[r2SCAN+D3(BJ)] YSc2N3 (Cmcm): hole effective mass mh* harmonically averaged over directions = 0.363 m_0
[PET-OMat-S (machine-learned potential)] Ca2RuIr3Si4 (P-4m2), nickel replacing ruthenium, 1 in every 4 substituted: ΔE_sub = 0.20 eV